compound; space group; functional; remark; result
R-3m RbNdS2(10-11) on F-43m AlP(110); -; r2SCAN+rVV10 with HSE06 band edges; 4f levels left out; "valence-band edge of RbNdS2 above that of AlP -0.225 eV; conduction-band edge of RbNdS2 above that of AlP 0.585 eV"
interface between Al3La and a-ZrO2; -; DFT-r2SCAN; "a learned potential made the glass; this method failed a lab check: effective work function on HfO₂"; Φ_m,eff 3.70 eV
film of RbLuO2 (10-14) on ZnO (10-10), fit 4; -; r2SCAN+rVV10 with HSE06 band edges; -; "valence-band edge of RbLuO2 above that of ZnO -0.0409 eV; conduction-band edge of RbLuO2 above that of ZnO 2.61 eV"
Fd-3m ScNi2(100) on P-3m1 La2O2S(0001); -; r2SCAN+rVV10 with HSE06 band edges; this method failed a lab check: a barrier's change between two metals on one substrate; "E_c − E_F at the interface 0.940 eV; E_F − E_v at the interface 3.14 eV"
LaB6 (111)/TeO3 (10-11) junction; -; r2SCAN+rVV10; this method failed a lab check: work of separation; work of separation (WoS) 4.85 J/m²
BaO2 (001)/Ba4As2O (001) junction; -; r2SCAN+rVV10; -; "work of separation (WoS) 0.482 J/m²; shortest film–substrate distance 2.94 Å; interface dipole Δ -0.136 eV"
I23 Bi12SiO20(100) on P21/c TaON(100); -; r2SCAN+rVV10 with HSE06 band edges; -; "valence-band edge of Bi12SiO20 above that of TaON -0.255 eV; conduction-band edge of Bi12SiO20 above that of TaON 0.0381 eV"
Fm-3m CaF2(110) on P-4m2 AlGaAs2(100) [zincblende (110)]; -; r2SCAN+rVV10; -; "work of separation (WoS) 1.21 J/m²; shortest film–substrate distance 1.81 Å; interface dipole Δ -2.59 eV"
AgAlO2 (10-10)/SiGe (110) junction; -; r2SCAN+rVV10; -; "work of separation (WoS) 1.25 J/m²; shortest film–substrate distance 1.68 Å; interface dipole Δ 0.196 eV"
HfSi2 (001)/Cu (100) junction, fit 4; -; r2SCAN+rVV10; -; "work of separation (WoS) 2.98 J/m²; shortest film–substrate distance 2.23 Å; ΔΦ (HfSi2 relative to Cu) -0.211 eV"
P4/mmm MnPt(110) on Fd-3m La2Zr2O7(110); -; r2SCAN+rVV10 with HSE06 band edges; this method failed a lab check: a barrier's change between two metals on one substrate; "E_c − E_F at the interface 1.96 eV; E_F − E_v at the interface 3.59 eV"
interface between BaGa and a-HfO2; -; r2SCAN with HSE06 band edges; "a learned potential made the glass; doubtful"; E_F − E_v at the interface 4.59 eV
P-4m2 InGaP2(001) [zincblende (100)] on P63mc ZnS(10-10) [4H polytype]; -; r2SCAN+rVV10 with HSE06 band edges; -; "valence-band edge of InGaP2 above that of ZnS 0.994 eV; conduction-band edge of InGaP2 above that of ZnS -0.667 eV"
WSi2N4 on SnSb2Te4; -; r2SCAN+rVV10 with HSE06 band edges; -; conduction-band edge of WSi2N4 above that of SnSb2Te4 1.40 eV
F-43m AlAs(110) on Fm-3m K2PtCl6(110); -; r2SCAN+rVV10; -; "work of separation (WoS) 0.539 J/m²; shortest film–substrate distance 2.26 Å; interface dipole Δ -0.709 eV"
TbMg (110)/AlP (110) junction; -; r2SCAN+rVV10; this method failed a lab check: work of separation; work of separation (WoS) 2.31 J/m²
GaSb0.1875As0.8125–Al0.25Ga0.75As0.5625Sb0.4375 heterointerface, strained to GaAs (001); -; HSE06 + spin-orbit coupling; -; "conduction-band edge of Al0.25Ga0.75As0.5625Sb0.4375 above that of GaSb0.1875As0.8125 0.309 eV; valence-band edge of GaSb0.1875As0.8125 above that of Al0.25Ga0.75As0.5625Sb0.4375 -0.172 eV; calculated band gap E_g of GaSb0.1875As0.8125 0.989 eV; calculated band gap E_g of Al0.25Ga0.75As0.5625Sb0.4375 1.13 eV"
VN (100) contact on CdCN2 (01-12); -; r2SCAN+rVV10 with HSE06 band edges; this method failed a lab check: a barrier's change between two metals on one substrate; "E_c − E_F at the interface 1.56 eV; E_F − E_v at the interface 2.03 eV"
Sb (0001)/NiSi (111) junction; -; r2SCAN+rVV10; -; "work of separation (WoS) 1.51 J/m²; shortest film–substrate distance 2.39 Å; ΔΦ (Sb relative to NiSi) -0.129 eV"
single-layer BiOI supported on Pb (111); -; r2SCAN+rVV10; -; "energy per unit area to separate the interface into unrelaxed slabs 0.315 J/m²; interlayer spacing at the contact 3.60 Å; work function Φ of the contact 3.81 eV; vacuum level shift on adding the 2D layer 0.480 eV"
Be4OS3; Pmn2_1; DFT-r2SCAN; -; average volume per atom 12.3 Å^3/atom
IrO2 (100)/Sb2TeSe2 (0001) junction; -; r2SCAN+rVV10; this method failed a lab check: work of separation; work of separation (WoS) 0.936 J/m²
GaS on Sb2Te3; -; r2SCAN+rVV10 with HSE06 band edges; -; conduction-band edge of GaS above that of Sb2Te3 0.960 eV
orthorhombic BaTiO3 (010)/Ge (110) junction, fit 2; -; r2SCAN+rVV10; -; "work of separation (WoS) 1.18 J/m²; shortest film–substrate distance 1.90 Å; interface dipole Δ -1.37 eV"
Fm-3m LiI(110) on F-43m BeS(110); -; r2SCAN+rVV10 with HSE06 band edges; -; "valence-band edge of LiI above that of BeS 0.453 eV; conduction-band edge of LiI above that of BeS 1.34 eV"
Cd0.9375Zn0.0625Se–Zn0.5625Cd0.3125Mg0.125Se heterointerface, strained to InP (001); -; HSE06 + spin-orbit coupling; -; "conduction-band edge of Zn0.5625Cd0.3125Mg0.125Se above that of Cd0.9375Zn0.0625Se 0.509 eV; valence-band edge of Cd0.9375Zn0.0625Se above that of Zn0.5625Cd0.3125Mg0.125Se 0.131 eV; calculated band gap E_g of Cd0.9375Zn0.0625Se 1.36 eV; calculated band gap E_g of Zn0.5625Cd0.3125Mg0.125Se 2.00 eV"
cubic C (110)/La2Hf2O7 (110) junction; -; r2SCAN+rVV10; -; shortest film–substrate distance 1.38 Å
orthorhombic perovskite-structured LaScO3 (001)/Rh (111) interface; -; r2SCAN+rVV10 with HSE06 band edges; -; E_c − E_F at the interface 2.73 eV
Hf-terminated orthorhombic perovskite-structured SrHfO3 (101)/Ti (0001) interface; -; r2SCAN+rVV10; -; metal–substrate distance 1.32 Å
P63/mmc Ti2AlN(0001) on P4/nmm BaHI(001); -; r2SCAN+rVV10; -; "shortest film–substrate distance 2.74 Å; interface dipole Δ 1.29 eV"
In0.375Al0.1875Ga0.4375As/GaAs0.125Sb0.875 on InP(001); -; HSE06 + spin-orbit coupling; -; "conduction-band edge of GaAs0.125Sb0.875 above that of In0.375Al0.1875Ga0.4375As 0.543 eV; valence-band edge of In0.375Al0.1875Ga0.4375As above that of GaAs0.125Sb0.875 -0.810 eV; calculated band gap E_g of In0.375Al0.1875Ga0.4375As 0.926 eV; calculated band gap E_g of GaAs0.125Sb0.875 0.659 eV"
TaN (11-20) (P-6m2)/Ag3Sn (100) junction; -; r2SCAN+rVV10; -; "work of separation (WoS) 2.21 J/m²; shortest film–substrate distance 2.86 Å; ΔΦ (TaN relative to Ag3Sn) -0.209 eV"